DFT results

Calculations on Sr on Ga's site in wurtzite GaN (space group P63mc) (charge 0, spin 1/2, about Cs symmetry, nucleus: Ga with 4 N at 1.93 to 1.95 Å, 3.29 Å from the atom with the most spin) with hybrid DFT (HSE06) yield a ⁶⁹Ga nuclear quadrupole coupling eQV_zz/h of -4.45 MHz, a quadrupole asymmetry parameter of 0.62, an integrated spin magnetization in the atom's Voronoi volume of -0.002 electrons and a PAW-sphere p spin population of the atom of -0.001 electrons.